ZrOS(110) [P2_13]/AlAs(110) [F-43m] interface; r²SCAN+rVV10; interface separation energy 1.51 J/m2; smallest cross-interface atomic separation 1.93 Å; interface dipole potential step ΔV -0.752 eV
CaMg2Sb2(0001) [P-3m1]/BaTiO3(11-20) [R3m] interface; r²SCAN+rVV10; interface separation energy 0.993 J/m2; smallest cross-interface atomic separation 1.94 Å; interface dipole potential step ΔV 0.347 eV
TbVO4(100) [I4_1/amd]/CdSe(10-10) [P6_3mc] interface; r²SCAN+rVV10; interface separation energy 0.336 J/m2; smallest cross-interface atomic separation 2.39 Å; interface dipole potential step ΔV -0.640 eV
Im-3m Na(110) on P42/nmc Nb4O5(100); r²SCAN+rVV10; interface separation energy 1.27 J/m2; smallest cross-interface atomic separation 2.22 Å; contact potential difference Φ(Na) − Φ(Nb4O5) -1.24 eV